With TASK on r²SCAN geometries, we obtain for Nb-doped ZnO (P63mc, 6.25% of Zn sites substituted, 2.6×10²¹ cm⁻³) (periodic array of neutral dopants, at the undoped r2SCAN lattice, no spin-orbit coupling) (remark: the same calculation in HSE06 missed its lab check) an electron optical effective mass of 0.583 m_0 and a bare plasma energy of 2.50 eV.

Calculations on orthorhombic Li<sub>2</sub>In (Cmcm) (r2SCAN structure, axes c < a < b) with r2SCAN yield a v<sub>F</sub> (Fermi-surface average) of 9.47 ×10⁵ m/s.

Calculations on an In atom (bonded to 5 O at 2.06 to 2.23 Å) in a-In<sub>2</sub>O<sub>3</sub> (defect-free, quenched sample 4) with LAK on r²SCAN geometries (remark: such values missed their lab check, which had only other elements; a learned potential made the glass) yield a ¹¹⁵In NQCC (C_Q) of 123 MHz.

Calculations on supported Cu_4 on the bare CoSi<sub>2</sub>(111) surface terminated by the Si-Co-Si trilayer (unreacted with the surface) with RPBE (remark: the same calculation in r2SCAN+rVV10 missed its lab check; the flat form isn't level) yield an energy of the heaped or upright form less the flat-lying form of 1.40 eV.

Calculations on Cu substituting for Al at the metastable Σ5 (310)[001] symmetric tilt grain boundary in θ-CuAl<sub>2</sub> (one antisite atom per 0.91 nm²) with PBEsol (remark: not checked against measurements) yield a Rice-Wang embrittlement energy per antisite atom, negative if embrittling, antisite atom at the most stable site of either fracture surface of 0.40 eV.

With r2SCAN, we obtain for the Li-N pair (Li<sub>Zn</sub>–N<sub>O</sub>) in monoclinic IGZO (InGaZnO<sub>4</sub>) (P2/m) (Ga and Zn ordered in rows, charge +3, C1 symmetry, local vibrational mode: the 3rd highest of 3 found about its light atoms, mainly a stretch of O-Li) (remark: its lab check passed, but had no case like this; further local modes may be missing; may lie within the host's longitudinal optical band) a harmonic vibrational frequency of 735 cm-1, a harmonic frequency with ⁶Li replacing ⁷Li at the defect's Li site of 770 cm-1 and a ¹⁸O-labelled mode wavenumber in the harmonic approximation (label replacing one ¹⁶O at 1.76 Å from the Li of the defect) of 727 cm-1.

Calculations on HfRuSi (Ima2) (r2SCAN structure, axes c < a < b) with r²SCAN + spin-orbit coupling yield a v<sub>F</sub> (Fermi-surface average) of 3.76 ×10⁵ m/s.

With PBE0-D3(BJ), we obtain for gaseous Al(iBu)Cl2 a coordination bond length Al-C, central atom to ligand of 1.938 Å, a coordination bond length Al-Cl, central atom to ligand of 2.092 Å, an IAO charge on the central Al of 1.05 e and a Bader charge of the central Al atom of 2.33 e.

With ωB97M-V//ωB97X-D3(BJ), we obtain for gaseous InCl2(OSiH3) (name: dichloro(siloxo)indium) an In 5s character of the excess-electron orbital in the relaxed anion of 40 %, a Cl 3p character of the excess-electron orbital in the relaxed anion of 22 %, an In 5p character of the excess-electron orbital in the relaxed anion of 22 %, an O 2p character of the excess-electron orbital in the relaxed anion of 6 %, a share of the attached electron's orbital in the relaxed anion not accounted for by the isolated atoms' occupied shells of 6 % and a r.m.s. radius of the attached electron's orbital in the geometry-optimised anion of 2.1 Å.

With r²SCAN-D4//ωB97X-D3(BJ), we obtain for the reactant complex of the gas-phase abstraction Ni(dmap)2 + OH → Ni(CH3N(CH3)CHCH(CH3)O)(dmap) + H2O (doublet; dmap: 1-dimethylamino-2-propoxide) (remark: not checked against measurements) a H − H(separated reactants) at 298 K of -186.3 kJ mol⁻¹.

Calculations on wurtzite Al0.83Sc0.17N with La on 8.33% of the cation sites (stress-free, one quasi-random Al36Sc8La4N48 cell, uniform polarization reversal through the layered hexagonal structure) with r²SCAN+rVV10 (remark: not checked against measurements) yield a ferroelectric switching barrier of 209.7 meV per formula unit, an energy of the switched state relative to the initial state, with the dopant sites unchanged of 6.8 meV per formula unit and a spontaneous polarization P<sub>s</sub> (half the switched charge along c) of 116.2 μC/cm2.

Calculations on a vacancy of O in theta-Al2O3 (C2/m) (charge +1, spin 1/2, on the O site with 3 Al at a mean 1.83 Å, about Cs symmetry, nucleus: O with 4 Al at 1.84 to 1.99 Å, 4.19 Å from the atom with the most spin) with HSE06 (remark: this charge is never the stable one) yield an isotropic ¹⁷O hyperfine constant A<sub>iso</sub> of -22.6 MHz, a ¹⁷O dipolar hyperfine coupling T (A∥ = a<sub>iso</sub> + 2T) of -3.25 MHz, a ¹⁷O quadrupole coupling constant of -1.80 MHz, a quadrupolar asymmetry parameter η<sub>Q</sub> of 0.83, a Voronoi spin population of the atom of 0.025 electrons and a PAW-sphere s spin population of the atom of 0.003 electrons.

Calculations on the reaction C2* → 2 C* on Si/Ti-terminated C54-TiSi2(131) (axes a < b < c) with harmonic transition-state theory on optB88-vdW//rev-vdW-DF2 (remark: the same calculation in rev-vdW-DF2 missed its lab check on barriers; the surface itself rearranges; the saddle has no imaginary mode on a rigid slab; a much lower path may exist) yield a log₁₀(k_−1/s⁻¹), reverse step, per site with θ = 1 for each reacting adsorbate, T = 300 °C of 3.7.

With r²SCAN+rVV10, we obtain for Ba-doped polar orthorhombic Hf<sub>0.5</sub>Zr<sub>0.5</sub>O<sub>2</sub> (Pca2₁) with Ba on 6.25% of cation sites and charge-compensating vacancies on 3.12% of O sites (stress-free, one quasi-random Hf15Zr15Ba2O62 cell) an effective coordination number around Ba of 6.8, a d<sub>mean</sub>(Ba), bond length of 2.607 Å, an effective coordination number around Hf of 6.6, a d<sub>mean</sub>(Hf), bond length of 2.127 Å, an effective coordination number around Zr of 6.4 and a d<sub>mean</sub>(Zr), bond length of 2.138 Å.

Calculations on tetragonal (P42/nmc) Hf<sub>0.5</sub>Zr<sub>0.5</sub>O<sub>2</sub> co-doped with Y on 12.5% and Ti on 6.25% of the cation sites, with compensating vacancies on 3.12% of the O sites (stress-free, one quasi-random Hf13Zr13Y4Ti2O62 cell) with LDA (remark: not checked against measurements) yield a mean electronic dielectric constant of 5.28.

Calculations on a vacancy on the bcc Mo(310) surface (in a larger cell of 156 sites, ideal cut) with RPBE (remark: the same calculation in r2SCAN missed its lab check on pure metals' adatoms) yield an E<sub>m</sub> (∥ [001]) of 1.56 eV and an E<sub>m</sub> (⊥ [001]) of 1.96 eV.

With r²SCAN+rVV10, we obtain for rocksalt MgO with 4 Mg replaced by Be in a supercell of 16 formula units (one quasi-random cell, (111) film at -1% biaxial strain, space group P1) (remark: not checked against measurements; for one orientation of the dopants) a strain energy with respect to the stress-free structure of 4.0 meV per formula unit and an average in-plane stress (tensile positive) of -3.6 GPa.

With r²SCAN-D4//ωB97X-D3(BJ), we obtain for I-atom loss on electron ionization of gaseous PI<sub>2</sub> (products: PI⁺ + I + 2 e⁻) (remark: not checked against measurements) a 0 K thermochemical limit for the reaction of 10.80 eV.

Calculations on oxygen vacancy in amorphous In–Ga–Zn–O (In:Ga:Zn = 2:1:2) (mean over sites) with HSE06 (relaxed in HSE06) + transition-state theory with r²SCAN prefactors (remark: a learned potential made the glass; not checked against measurements) yield a log10 vacancy hopping rate [s⁻¹], lowest-E<sub>a</sub> jump, charge +2, 100 °C of 4.7, a log10 vacancy hopping rate [s⁻¹], lowest-E<sub>a</sub> jump, charge +2, 250 °C of 7.1 and a log10 vacancy hopping rate [s⁻¹], lowest-E<sub>a</sub> jump, charge +2, 400 °C of 8.5.

Calculations on a surface Si atom (bonded to 3 O, and to O of the adsorbate; 0.6 Å below the adsorbate-free surface's top heavy atom) beside adsorbed atomic O on OH-terminated α-quartz SiO<sub>2</sub>(0001) with 9.7 OH nm⁻² as geminal silanols (coverage 0.70 per nm²) with HSE06 ΔSCF on r²SCAN+rVV10 geometries (remark: its lab check passed, but had no case like this; at best metastable, as a reacted form is lower; a bond of the surface opens) yield an E<sub>B</sub>(Si 2p3/2) (adsorbate-free surface E<sub>vac</sub> = 0, calibrated to one experimental line) of 108.45 eV and a ΔBE(Si 2p3/2) vs. the substrate peak of -0.28 eV.

Calculations on the gas-phase dissociative electron attachment e⁻ + NbCl3 → NbCl2 + Cl⁻ with CCSD(T)//ωB97X-D3(BJ) (remark: not checked against measurements) yield a 0 K thermochemical limit for the reaction of 0.73 eV.

Calculations on a freestanding (112)-oriented tetragonal Hf<sub>0.5</sub>Zr<sub>0.5</sub>O<sub>2</sub> (P42/nmc) thin film with a thickness of 8 cation layers (indexed on a 3.6 × 3.6 × 5.2 Å cell, Hf and Zr in alternate planes, with 2 H2O taken up on each face per 37 Å² cell) with LDA on r²SCAN+rVV10 geometries (remark: the same calculation in r2SCAN+rVV10 missed its lab check; it may have no barrier to the lower form; rough, as the bare film leaves this phase; only metastable) yield an integral adsorption energy per H<sub>2</sub>O, starting from the uncovered film (negative for exothermic uptake) of -1.806 eV.

Calculations on the reaction cyclo[CH(O)CHCHCHCH]* → CHCHCHCHCHO* on Cu(111) with rev-vdW-DF2 (remark: this method missed its lab check) yield an energy barrier for the surface reaction from the adsorbed initial state of 0.77 eV.

With PBEsol on HSE06 geometries, we obtain for the La-vacancy pair (La<sub>Hf</sub>–Vac<sub>O</sub>) in monoclinic hafnia (charge +2, spin 1/2, on the O site with 3 Hf at a mean 2.08 Å, about C1 symmetry, nucleus: O with 3 Hf at 2.13 to 2.59 Å and 1 O at 2.39 Å, with the most spin) an isotropic ¹⁷O hyperfine constant A<sub>iso</sub> of -24.8 MHz, a ¹⁷O dipolar hyperfine coupling T (A∥ = a<sub>iso</sub> + 2T) of -75.7 MHz, a ¹⁷O quadrupole coupling constant of -6.60 MHz and a Voronoi spin population of the atom of 0.504 electrons.